Simulation summary

| Compound | Symmetry | Theory | Result |
|---|---|---|---|
| KEuPS4 | Pnma | r2SCAN+rVV10 | K$_0$ 24 GPa |
| ScCo4Ga8 | I4/mmm | DFT-r2SCAN | average volume per atom 13.7 Å3/atom |
| C$_8$H$_8$N$_2$Br$_2$ | C2/m, no. 12 | r2SCAN+rVV10 | density-of-states mass of conduction electrons 4.0 m_e; effective density of states at the conduction band edge at 300 K 2e+20 cm^-3; E$_{CB2}$ − E$_{CB1}$ 0.25 eV; hole effective mass 8.8 m_e; density of states effective mass of holes 13 m_e; VB effective density of states at 300 K 1.1e+21 cm^-3 |
| CrCo$_3$Ni$_4$ intermetallic | I4/mmm, no. 139 | DFT-r2SCAN | total magnetic moment per atom 1.18 μB per atom |
| MoMn$_4$Ga intermetallic | F$\bar{4}$3m, no. 216 | DFT-r2SCAN | average volume per atom 12.9 Å3/atom |
| Fe$_3$Rh$_4$Ga intermetallic | P4/mmm, no. 123 | DFT-r2SCAN | PDOS(E$_F$) of iron 3d orbitals per eV per atom of Fe 1.15; PDOS(E$_F$) of rhodium 4d orbitals per eV per atom of Rh 0.30; PDOS(E$_F$) of gallium 4s orbitals per eV per atom of Ga 0.030; PDOS(E$_F$) of gallium 4p orbitals per eV per atom of Ga 0.15 |
| Na2Cr2PuS6 | C2/m | DFT-r2SCAN | shortest Cr–S bond length 2.43 Å; shortest Pu–S bond length 2.67 Å; shortest Na–S bond length 2.80 Å |
| Cs2B12Br12 | R-3 | r2SCAN + SOC | spin splitting ΔE$_{VB}$ 0.00 meV; valence-band spin-splitting coefficient α 0.00 eV Å; conduction-band spin splitting Δ$_c$ 0.00 meV; SOC-induced spin-splitting parameter α (conduction band) 0.00 eV Å |